Neutral Cu on the Sc site (Cu_Sc) (next to 2 Cu) in Cu2Sc5 [C2/c, monoclinic] (supercell of 28 atoms) was studied in DFT-r2SCAN, where its electronic density of states near the Fermi level (within about 0.4 eV) equals 0.897 states/eV per atom.
A neutral Ag vacancy (V_Ag) in a sheet of AgBSe2 (supercell of 32 atoms) was studied in DFT-HSE06, where its work function φ equals 6.08 eV.
Ni5AgTe8 [I-4m2, tetragonal] was studied in DFT-r2SCAN, where its electronic density of states near the Fermi level (within about 0.4 eV) equals 0.619 states/eV per atom.
As measured, undoped Sr3Ti2O7 (layered perovskite, I4/mmm) has a band gap of 3.2 eV. Within DD-r²SCANH, Mo substituting for Sr (12-fold site) in Ruddlesden–Popper Sr3Ti2O7 [I4/mmm] (1 in 12) is found to have a theoretical widest band gap in the vicinity of the Fermi level of 2.092 eV, a theoretical E_gap (HOMO-LUMO) of 1.721 eV, a net μ_spin per cell of 4 μB and a maximum local spin moment of 2.811 μB.
Within DFT-r2SCAN, GaIn6Mg2 [Immm, orthorhombic] is found to have a formation energy of -0.03 eV per atom.
Within SCAN+rVV10, V2TiHf4N7 [R3m, rhombohedral] (remark: not the ground state; doubtful) is found to have an electronic density of states near the Fermi level (within about 0.4 eV) of 0.465 states/eV per atom.
an AlAgAuY(1 1 0) slab [F-43m, cubic] (9.5 Å thick film) was studied in PET-OMAD-S (machine-learned potential), where its E_surf equals 0.96 J m⁻².
Within WC, VLaSrO4 [Cmcm, orthorhombic] is found to have a theoretical energy band gap of 0.00 eV.
La2AsSe [P4/mmm, tetragonal] was studied in DFT-PBEsol, where its lowest optical phonon frequency at Γ (imaginary shown as negative) equals 75.54 cm⁻¹.
Within optPBE-vdW, a P-for-Al substitution (P_Al) in chalcopyrite silver aluminium selenide (substituted fraction x = 1/8) is found to have an energy of substitution of 3.49 eV.
Within DFT-PBEsol, Cu2Ni3Co2 [Cm, monoclinic] is found to have a formation energy of 0.05 eV per atom.
Within MACE-MPA-0 (machine-learned potential), a PtIr8(1 0 1) slab [I4/mmm, tetragonal] (3.5 Å thick film) is found to have an E_surf of 2.56 J m⁻².
Pt5Y2Si2 [P4/mmm, tetragonal] was studied in HSEsol, where its electronic density of states near the Fermi level (within about 0.4 eV) equals 0.308 states/eV per atom.
Within DFT-HSE06, a CaBe2Ge2-type Pd2SrSb2(1 0 0) slab (13.9 Å thick film) is found to have an electronic density of states near the Fermi level (within about 0.2 eV) of 0.367 states/eV per atom.
A (001) film of Au5Ag6Ga (about 12 Å thick ({110} on the underlying tetragonal axes), with Cd for the outermost Ag) was studied in DFT-PBEsol, where its mean nearest-neighbor separation equals 2.816 Å, its thickness t measured between outermost atomic centres equals 10.46 Å and its separation between a replacement atom and the closest atom in the rest of the thin film equals 2.886 Å.
Within DFT-PBEsol, a nanosheet of TaInOBr4 [C2, monoclinic] (N = 4 layers) is found to have a theoretical smallest direct gap of 1.304 eV.
Within DFT-HSE06, a Co2Fe3(1 1 0) slab [P4/mmm, tetragonal] (7.9 Å thick film) is found to have a work function φ of 4.74 eV.
A neutral Zn vacancy (V_Zn) in ordered Cd0.75Zn0.25Se [Amm2, orthorhombic] (32-site supercell, all Δμ = 0 relative to the elemental phases) was studied in DFT-HSE06 (remark: doubtful: it includes the strain energy of another functional's geometry), where its formation enthalpy equals 4.49 eV.
A Sn-for-As substitution (Sn_As) (site 1 of 2) in Ga5InP3As3 [Pmm2, orthorhombic] (substituted fraction x = 1/6) was studied in DFT-HSE06, where its theoretical widest band gap in the vicinity of the Fermi level equals 0.309 eV and its theoretical E_gap (HOMO-LUMO) equals 0.000 eV.
A film, in (110) orientation, of tin (around 8 Å in thickness) was studied in DFT-PBEsol, where its theoretical energy band gap equals 0.00 eV.
Within LDA+U, a Cu-for-Ge substitution (Cu_Ge) in zirconium germanate [I4_1/a, tetragonal] (substituted fraction x = 1/4) is found to have a net μ_spin per cell of 1 μB and a maximum local spin moment of 0.246 μB.
a TaCrC2(1 1 0) slab [P4/mmm, tetragonal] (10.8 Å thick film) was studied in HISS, where its electronic density of states near the Fermi level (within about 0.2 eV) equals 0.148 states/eV per atom, its electron spin polarization in an energy window around E_F equals 35.07 % and its maximum local spin moment equals 2.595 μB.
B4Te3SeS4 [P1, triclinic] was studied in DFT (LDA) (remark: doubtful: the cell and its end members may not have kept one structure), where its mixing energy relative to BSeS and BTeS in the P-1 structure equals 3.653 meV atom⁻¹.
Within DFT-r2SCAN, ZnCd2NAs [P2_1/m, monoclinic] is found to have a cell volume per atom of 18.0 Å3/atom.